{"compound": "alpha-Al2O3", "space_group": "R-3c", "system": "Mg on Al's site next to Y on Al's site, charge +2, spin 3/2, about C1 symmetry, nucleus: O with 4 Al at 1.88 to 2.06 Å, 2.43 Å from the atom with the most spin", "method": "PBEsol on HSE06 geometries", "isotropic ¹⁷O HFCC [MHz]": -5.11, "anisotropic part b of the ¹⁷O hyperfine interaction (A∥ = a_iso + 2b) [MHz]": -11.0, "oxygen-17 quadrupole coupling constant (QCC) [MHz]": -1.72, "site spin magnetisation (Voronoi-cell integration) [electrons]": 0.205}
{"compound": "AuAl2", "space_group": "Fm-3m", "system": "K on Au's site", "method": "DFT (r2SCAN)", "net Bader charge of potassium [e]": 0.65, "atomic magnetic moment of potassium [μB]": 0, "V_rel [Å^3]": 16.3, "closest K-Al contact [Å]": 2.97, "closest K-Au contact [Å]": 3.11}
{"compound": "gaseous ZnMe(NMe2)", "system": "name: (dimethylamido)(methyl)zinc", "method": "binary-encounter-Bethe (BEB) theory on G0W0 levels//ωB97X-D3(BJ)", "remark": "not checked against measurements", "Maxwellian-averaged ionization rate coefficient at an electron temperature of 2 eV [m³/s]": 5.8e-16, "Maxwellian-averaged ionization rate coefficient at an electron temperature of 3 eV [m³/s]": 3.7e-15, "Maxwellian-averaged ionization rate coefficient at an electron temperature of 5 eV [m³/s]": 2.1e-14, "Maxwellian-averaged ionization rate coefficient at an electron temperature of 10 eV [m³/s]": 1e-13}
{"compound": "Ni_6 cluster on α-cristobalite SiO2(101) (2.4 OSiMe3/nm², 2.4 OH/nm²)", "method": "r2SCAN+rVV10", "remark": "this method missed its lab check; reactions weren't searched for, so a lower one may exist", "ΔE (surface-bond-breaking vs lowest-energy intact configuration) [eV]": -1.95}
{"compound": "reaction Mo(CH2CHCH2)Cp(CO)2* → Mo(CH2CHCH)Cp(CO)2* + H* on Mo(110) precovered with 9.1 CO per nm²", "system": "1.75 nm² cell", "method": "harmonic transition-state theory on optB88-vdW//rev-vdW-DF2", "remark": "the same calculation in rev-vdW-DF2 missed its lab check on clean surfaces' barriers; any barrier to entering the layer is left out; may be too fast, as any rise to the separated fragments isn't counted", "base-10 logarithm of the reaction probability per incident gas molecule at 300 °C, if not blocked by the layer": 0.0}
{"compound": "wurtzite AlN", "space_group": "P63mc", "system": "interstitial O, net spin 1 μB at charge -1 and 0 μB at charge -2, in a metastable form at charge -1", "method": "hybrid DFT (HSE06)", "remark": "one charge is never the lowest (negative U)", "(-/2-) thermodynamic transition level above the valence band edge [eV]": 2.37, "(-/2-) thermodynamic transition level below the conduction band edge [eV]": 3.22}
{"compound": "sinoite (disilicon dinitride oxide)", "system": "P-C pair (P_Si–C_N), charge +1, spin 1/2, about C1 symmetry", "method": "PBEsol on HSE06 geometries", "N↑ − N↓ summed over all C atoms [electrons]": 0.70, "N↑ − N↓ summed over all N atoms [electrons]": 0.16, "N↑ − N↓ summed over all O atoms [electrons]": 0.10, "N↑ − N↓ summed over all P atoms [electrons]": 0.02, "N↑ − N↓ summed over all Si atoms [electrons]": 0.03}
{"compound": "amorphous Ga-Zn-O with Ga:Zn = 1:5", "system": "Ga atom (bonded to 4 O; 2.75 Å from the defect) at an O vacancy holding two H (charge +2; as one H on metal and a hydroxyl; the missing O was bonded to 2 Ga and 1 Zn; nearest metals Ga at 1.7 Å, Zn at 2.0 Å, Ga at 2.9 Å, Zn at 3.0 Å and Ga at 3.3 Å)", "method": "LAK on r2SCAN geometries", "remark": "such values missed their lab check; a learned potential made the glass", "gallium-71 quadrupolar coupling C_Q [MHz]": 24.4}